Simulation summary

## methylated amorphous SiO2 with 2.8 Si-CH3/nm² and 1.4 OH/nm² (model of SiOCH), reaction O-H* + Ru(EtCp)2 → O-Ru(EtCp)* + EtCpH (Ru(EtCp)2 = bis(ethylcyclopentadienyl)ruthenium) at a full inhibitor layer of butyltrihydroxysilane (bound by Si(nBu)(OH)3 → SiC4H11O3* + H*; 2.8 per nm²), less one molecule per cell,, in-plane cell area 1.45 nm², pressure of the gas 10 Pa
transition-state theory on ωB97M-V//r2SCAN+rVV10 results
remark: not checked against measurements; one patch of a glass that a learned potential made; the slab may have a lower form; with estimated vibrations
log10 of the net rate per site in s⁻¹ at 150 °C, ignoring competing reactions: -24.0
log10 of the net rate per site in s⁻¹ at 250 °C, ignoring competing reactions: -19.7
log10 of the net rate per site in s⁻¹ at 350 °C, ignoring competing reactions: -16.7